First-principles data

Crystal & Space group & Case & Method & Remark & Result \\
\hline
CaPt₃B & #187 & point defect Ga_{B}, 1 out of 6 & DFT (LDA) & - & DOS near EF (about ±0.4 eV) 0.256 states/eV per atom \\
two-layer pseudowollastonite (CaSiO₃) & - & point defect Ba_{Ca} (site 2 of 2), 1 out of 6 & r²SCAN+D3(BJ) & - & substitution energy 0.66 eV \\
MnNiZn₆ & #123 & - & r²SCAN+rVV10 & - & DOS near EF (about ±0.4 eV) 0.324 states/eV per atom; DOS spin polarization near EF -7.66 %; largest local spin magnetic moment μ_spin 3.570 μ_B \\
VNi₇ & #225 & point defect W_{V}, 1 out of 4 & PBEsol+DMFT & - & maximum PM-phase persistent d-shell moment 0.367 μ_B; highest instantaneous on-site magnetic moment of the d electrons 1.942 μ_B \\
(010)-oriented MgCd₄Se₂Te₃ surface & #8 & thickness t = 8.9 Å & DFT (r2SCAN) & - & specific surface energy 0.31 J/m2 \\
MoCuAl₂ & #123 & - & DFT (LDA) & doubtful: it includes the strain energy of another functional's geometry & heat of formation -0.23 eV atom⁻¹ \\
(110)-oriented Ti₃Mo₂Pt surface & #123 & thickness t = 4.4 Å & BEEF-vdW & - & calculated electronic band gap 0.00 eV \\
Fe₄CoPtNi₂ & #25 & point defect Cr_{Fe} (next to 4 Co, 4 Fe, 2 Ni and 2 Pt), 1 out of 16 & PBEsol+DMFT & - & maximum PM-phase persistent d-shell moment 2.445 μ_B; highest instantaneous on-site magnetic moment of the d electrons 2.871 μ_B \\
MgSc₃Ru₂ & #123 & point defect Pt_{Ru}, 1 out of 8 & DFT (r2SCAN) & - & a 3.237 angstrom; cell length c 10.86 angstrom; average of the 8 shortest interatomic distances from the doping site 2.804 angstrom; relative change in volume per atom 0.419 % \\
ZrPd₄Al₃ & #166 & - & DFT-PBEsol & - & elastic modulus C33 139.6 GPa; elastic modulus C44 49.41 GPa; Voigt-Reuss-Hill Poisson ratio ν_VRH 0.376; polycrystalline longitudinal sound velocity 5.015 km/s; polycrystalline transverse sound velocity 2.236 km/s; θD^el 302.3 K \\
Mg₃TiRh₄ & #123 & point defect Pd_{Rh}, 1 out of 16 & DFT-PBEsol & - & DOS near EF (about ±0.4 eV) 0.378 states/eV per atom \\
(110)-oriented TiTaNb₂N₄ surface & #99 & thickness t = 4.3 Å & DFT (r2SCAN) & - & calculated electronic band gap 0.00 eV \\
Cu₂SiSe₄ & #121 & point defect S_{Se}, 1 out of 20 & DFT (r2SCAN) & - & a 5.427 angstrom; cell length c 10.42 angstrom; average of the 3 shortest interatomic distances from the doping site 2.208 angstrom; relative change in volume per atom -0.752 % \\
Nb₂W₃Mo₄ & #164 & - & rev-vdW-DF2 & doubtful: it includes the strain energy of another functional's geometry & heat of formation -0.08 eV atom⁻¹ \\
TiRuIrAl & #216 & - & DFT-PBEsol & - & bulk modulus 246 GPa \\
MgSc₅CuNi₅ & #8 & - & PET-OMat-S (machine-learned potential) & - & heat of formation -0.42 eV atom⁻¹ \\
HfRhAl & Pnma & (001) surface, 11.2 Å film & vdW-DF3-opt1 & - & workfunction 4.11 eV \\
KMnVF₆ & #149 & - & SevenNet-0 (machine-learned potential) & - & bulk modulus 29 GPa \\
A15 Cr₃Rh & - & point defect Cu_{Rh}, 1 out of 8 & rev-vdW-DF2 & doubtful: it includes the strain energy of another functional's geometry & substitution energy 0.55 eV \\
In₂Ga₂AsSb₃ & #156 & point defect Se_{As}, 1 out of 4 & HSEsol & - & calculated gap between the highest occupied and lowest unoccupied levels 0.000 eV \\
Rh₂Ni₃ & - & slab model of the (001) surface, parent-cubic {110} orientation, with a thickness of about 13 Å & hybrid DFT (HSE06) & - & calculated electronic band gap 0.00 eV \\
PdRhSe₃ & #148 & - & hybrid DFT (HSE06) & - & calculated electronic band gap 0.00 eV \\
L12 Pt3Sn & Pm-3m & Y substituting for Sn, 1 in 8 & DFT-PBEsol & - & DOS near EF (about ±0.4 eV) 0.376 states/eV per atom \\
A15 V₃Pd & - & - & HSEsol & - & DOS near EF (about ±0.4 eV) 0.894 states/eV per atom \\